First-principles data

1. PuBr2Cl4 (space group C2/m, #12): r²SCAN+rVV10 sizes of spin moments (with spin-orbit coupling, Pu) 3.73 μB, net spin moment (with spin-orbit coupling) 3.86 μB per formula unit
2. Cu6MnTaSe8 (space group F-43m, #216): r2SCAN sizes of spin moments (with spin-orbit coupling, Mn) 2.92 μB